crystal	case	functional	remark	result
(100) face of Si$_{0.5}$Ge$_{0.5}$ with a dimer reconstruction of 2×1 periodicity and one chemisorbed chlorine per dimer atom	one impact of a neutral 50 eV Ar atom, incident at 55° from the normal, on a line that passes 1.64 Å from Cl 2.0 Å above the top and 1.44 Å from Cl 1.9 Å above the top, slab at 0 K	r²SCAN molecular dynamics	one trajectory, not a mean	final kinetic energy of the remaining atoms after 500 fs 7.44 eV; rise in the system's potential energy when the run ends at 500 fs 11.00 eV; cumulative energy removed by heat-bath damping at the end of the run (t = 500 fs) 9.20 eV
pristine Cu(111)	one impact of a neutral 25 eV Xe atom, θ = 0°, trajectory passing 0.71 Å from one outermost Cu and 1.90 Å from a second outermost Cu, substrate at 0 K	r²SCAN molecular dynamics	one trajectory, not a mean	final kinetic energy of the remaining atoms after 556 fs 2.88 eV; rise in the system's potential energy when the run ends at 556 fs 5.49 eV; cumulative energy removed by heat-bath damping at the end of the run (t = 556 fs) 13.29 eV
bare Si(100), with buckled dimers (p(2×2))	one impact of a neutral 50 eV Kr atom, incident along the normal, aimed at a point 0.1 Å from the highest Si atom, on a line that passes 0.10 Å from Si at the top and 1.82 Å from Si 1.4 Å below the top, slab at 0 K	r²SCAN molecular dynamics	the slab is thin for this impact; one trajectory, not a mean	final kinetic energy of the remaining atoms after 539 fs 8.55 eV; rise in the system's potential energy when the run ends at 539 fs 19.48 eV; cumulative energy removed by heat-bath damping at the end of the run (t = 539 fs) 21.66 eV
amorphous SiO2 with 4.1 Si-CH3 per nm²	one impact of a neutral 25 eV Xe atom, incident along the normal, on a line that passes 0.98 Å from H 1.2 Å above the top and 1.54 Å from H 1.4 Å above the top, slab at 0 K	r²SCAN molecular dynamics	the total energy wasn't well conserved; one trajectory, not a mean; a learned potential made the glass	final kinetic energy of the remaining atoms after 896 fs 3.56 eV; rise in the system's potential energy when the run ends at 896 fs 3.34 eV; cumulative energy removed by heat-bath damping at the end of the run (t = 896 fs) 20.64 eV